Within HSE06 on r2SCAN+rVV10 geometries, sphalerite-structure GaN:(Li,Nb) with 8.33 at.% Li and 8.33 at.% Nb relative to all cations (stress-free, one quasi-random Ga40Li4Nb4N48 cell) (remark: not checked against measurements) is found to have a VBM relative to wurtzite, aligned at the anions of 0.44 eV and a CBM offset from the wurtzite phase with alignment at the anions of 0.37 eV. Within HSE06 on r2SCAN+rVV10 geometries, Al₀.₆₇Sc₀.₃₃N, layered hexagonal, buckling suppressed by constraint, Si dopant on 18.8% and compensating V_cation on 6.25% of cation sites (stress-free, one quasi-random Al20Sc16Si9N48 cell) (remark: not checked against measurements) is found to have a VBM relative to wurtzite, aligned at the anions of 0.40 eV and a CBM offset from the wurtzite phase with alignment at the anions of -0.29 eV. zinc blende AlN with Mg on 4.17% of the cation sites and Hf on 4.17% of the cation sites (stress-free, one quasi-random Al44Mg2Hf2N48 cell) was studied in HSE06 on r2SCAN+rVV10 geometries (remark: not checked against measurements), where its VBM relative to wurtzite, aligned at the anions equals 0.54 eV and its CBM offset from the wurtzite phase with alignment at the anions equals -1.20 eV. Mg/O co-doped AlN (2.08% Mg on metal sites, 2.08% O on anion sites) constrained to the flat-layered hexagonal geometry (stress-free, one quasi-random Al47MgN47O cell) was studied in HSE06 on r2SCAN+rVV10 geometries (remark: not checked against measurements), where its VBM relative to wurtzite, aligned at the anions equals 1.11 eV and its CBM offset from the wurtzite phase with alignment at the anions equals 0.35 eV. Dy-substituted GaN in the zinc blende structure, with a Dy cation site fraction of 8.33% (stress-free, one quasi-random Ga44Dy4N48 cell) was studied in HSE06 on r2SCAN+rVV10 geometries (remark: not checked against measurements; 4f levels left out), where its VBM relative to wurtzite, aligned at the anions equals -0.01 eV and its CBM offset from the wurtzite phase with alignment at the anions equals -0.15 eV. sphalerite-type Al₀.₆₇Sc₀.₃₃N with 2.08% Ca occupancy of the cation sites and 2.08% O occupancy of the anion sites (stress-free, one quasi-random Al31Sc16CaN47O cell) was studied in HSE06 on r2SCAN+rVV10 geometries (remark: not checked against measurements), where its VBM relative to wurtzite, aligned at the anions equals 0.18 eV and its CBM offset from the wurtzite phase with alignment at the anions equals -0.78 eV. cubic rocksalt (B1) Ga₀.₇₅Sc₀.₂₅N with 4.17% yttrium substitution on the cation sublattice (stress-free, one quasi-random Ga34Sc12Y2N48 cell) was studied in HSE06 on r2SCAN+rVV10 geometries (remark: not checked against measurements), where its VBM relative to wurtzite, aligned at the anions equals 0.60 eV and its CBM offset from the wurtzite phase with alignment at the anions equals -0.46 eV. Within HSE06 on r2SCAN+rVV10 geometries, planar-constrained hexagonal h-AlN with 33.3% of the cations replaced by Y (stress-free, one quasi-random Al32Y16N48 cell) (remark: not checked against measurements) is found to have a VBM relative to wurtzite, aligned at the anions of 0.94 eV and a CBM offset from the wurtzite phase with alignment at the anions of -0.42 eV. cubic rocksalt (B1) GaN with 25% yttrium substitution on the cation sublattice (stress-free, one quasi-random Ga36Y12N48 cell) was studied in HSE06 on r2SCAN+rVV10 geometries (remark: not checked against measurements), where its VBM relative to wurtzite, aligned at the anions equals 0.47 eV and its CBM offset from the wurtzite phase with alignment at the anions equals 0.13 eV. AlN in the flat-layer P6_3/mmc-type hexagonal structure (planarity imposed), with Mg on 25% and Mo on 8.33% of cation sites (stress-free, one quasi-random Al32Mg12Mo4N48 cell) was studied in HSE06 on r2SCAN+rVV10 geometries (remark: not checked against measurements), where its VBM relative to wurtzite, aligned at the anions equals 0.03 eV and its CBM offset from the wurtzite phase with alignment at the anions equals -0.41 eV. Within HSE06 on r2SCAN+rVV10 geometries, planar-constrained hexagonal h-GaN with 33.3% of the cations replaced by Gd (stress-free, one quasi-random Ga32Gd16N48 cell) (remark: not checked against measurements; 4f levels left out) is found to have a VBM relative to wurtzite, aligned at the anions of 0.61 eV and a CBM offset from the wurtzite phase with alignment at the anions of -0.09 eV. cubic rocksalt (B1) GaN with 33.3% indium substitution on the cation sublattice (stress-free, one quasi-random Ga32In16N48 cell) was studied in HSE06 on r2SCAN+rVV10 geometries (remark: not checked against measurements), where its VBM relative to wurtzite, aligned at the anions equals 0.19 eV and its CBM offset from the wurtzite phase with alignment at the anions equals 0.17 eV. Within HSE06 on r2SCAN+rVV10 geometries, Sc-substituted GaN in the zinc blende structure, with a Sc cation site fraction of 58.3% (stress-free, one quasi-random Sc28Ga20N48 cell) (remark: not checked against measurements) is found to have a VBM relative to wurtzite, aligned at the anions of -0.69 eV and a CBM offset from the wurtzite phase with alignment at the anions of -0.32 eV. Within HSE06 on r2SCAN+rVV10 geometries, zincblende Al₀.₆₇Sc₀.₃₃N with 18.8% Hf and 6.25% charge-compensating vacancies on the cation sublattice (stress-free, one quasi-random Al20Sc16Hf9N48 cell) (remark: not checked against measurements) is found to have a VBM relative to wurtzite, aligned at the anions of -0.10 eV and a CBM offset from the wurtzite phase with alignment at the anions of -0.51 eV. Within HSE06 on r2SCAN+rVV10 geometries, Er-substituted GaN in the zinc blende structure, with an Er cation site fraction of 41.7% (stress-free, one quasi-random Ga28Er20N48 cell) (remark: not checked against measurements; 4f levels left out) is found to have a VBM relative to wurtzite, aligned at the anions of 0.07 eV and a CBM offset from the wurtzite phase with alignment at the anions of -0.10 eV. Within HSE06 on r2SCAN+rVV10 geometries, rock salt GaN with Mg on 4.17% of the cation sites and Hf on 4.17% of the cation sites (stress-free, one quasi-random Ga44Mg2Hf2N48 cell) (remark: not checked against measurements) is found to have a VBM relative to wurtzite, aligned at the anions of 0.21 eV and a CBM offset from the wurtzite phase with alignment at the anions of -1.03 eV.